compound; space group; theory; result
BiCuPd4; C2/m, No. 12; r2SCAN meta-GGA; "NN Pd–Cu separation 2.75 Å; NN Pd–Bi separation 2.78 Å"
AlCaLiH6; P-31c, No. 163; r2SCAN meta-GGA; "NN Al–H separation 1.73 Å; NN Li–H separation 1.90 Å; NN Ca–H separation 2.23 Å"
ScLa3Sb2; Immm, No. 71; r²SCAN+rVV10; "NN Sc–Sb separation 3.18 Å; NN La–Sc separation 3.26 Å; NN La–Sb separation 3.31 Å"
AgZr6N4; Cmcm; r2SCAN meta-GGA; "NN Zr–N separation 2.20 Å; NN Ag–Zr separation 2.76 Å"
WEuRaKO6; F-43m, No. 216; r2SCAN meta-GGA; "NN W–O separation 1.93 Å; NN Eu–O separation 2.30 Å; NN K–O separation 3.00 Å; NN Ra–O separation 3.00 Å"
BeGa2S4; I-4; r2SCAN meta-GGA; "NN Be–S separation 2.13 Å; NN Ga–S separation 2.28 Å"
NaRbSeO4; P63, No. 173; r2SCAN meta-GGA; "NN Se–O separation 1.64 Å; NN Na–O separation 2.19 Å; NN Rb–O separation 3.00 Å"
Ni4Pu; C2/m, No. 12; r2SCAN meta-GGA; "smallest nickel–nickel separation d_min 2.41 Å; NN Pu–Ni separation 2.77 Å"
Ga4Ru2NiSc; R-3m, No. 166; r2SCAN meta-GGA; "NN Ni–Ga separation 2.48 Å; NN Ru–Ga separation 2.53 Å; NN Sc–Ga separation 2.77 Å"
CrGaLiO4; C2/c, No. 15; r²SCAN+U; "NN Cr–O separation 1.90 Å; NN Ga–O separation 1.95 Å; NN Li–O separation 1.95 Å"
CuHF3; P21/c, No. 14; r2SCAN meta-GGA; "NN H–F separation 1.05 Å; NN Cu–F separation 1.90 Å"
NiSr3P2; Pnma, No. 62; r²SCAN+rVV10; "NN Ni–P separation 2.43 Å; NN Sr–Ni separation 2.95 Å; NN Sr–P separation 2.99 Å"
C16H10N4; P21/c, No. 14; r²SCAN+rVV10; "NN C–H separation 1.08 Å; NN C–N separation 1.31 Å"
ScZrMn4; F-43m; r2SCAN meta-GGA; "smallest manganese–manganese separation d_min 2.59 Å; NN Sc–Mn separation 3.04 Å; NN Zr–Mn separation 3.04 Å"
sodium manganese trifluoride; R3c, No. 161; r²SCAN+U; "NN Mn–F separation 2.09 Å; NN Na–F separation 2.25 Å"
AcAl3B4O12; R32, No. 155; r2SCAN meta-GGA; "NN B–O separation 1.36 Å; NN Al–O separation 1.84 Å; NN Ac–O separation 2.47 Å"